transition-state theory on optB88-vdW//r2SCAN+rVV10 (no better than guessing on published processes) predicts that the initial uptake of tricarbonyl(2,3-dimethylbutadiene)ruthenium after the inhibitor trimethoxy(propyl)silane (100 Pa; a full layer wherever it stays) on adsorbate-free Ru(0001) against model SiOCH (methylated a-SiO2, 2.8 Si-bound CH3 and 1.4 OH per square nanometre) (precursor at 10 Pa) (remark: r2SCAN+rVV10 missed its lab check on sticking probabilities; first steps on ideal surfaces, not a film's selectivity; one patch of a glass that a learned potential made; the limits are for a further step that takes 1 s or no time; the slab may have a lower form; this approach missed its lab check on selectivity; uptake on Ru(0001) may be too high; uptake on SiOCH may be too low) has a minimum log10 ratio of the uptake rate on Ru(0001) to that on SiOCH at 250 °C of -6.1, a minimum log10 ratio of the uptake rate on Ru(0001) to that on SiOCH at 350 °C of -5.1, an upper limit of the log10 uptake-rate ratio Ru(0001)/SiOCH at 250 °C of -4.2 and an upper limit of the log10 uptake-rate ratio Ru(0001)/SiOCH at 350 °C of -2.6.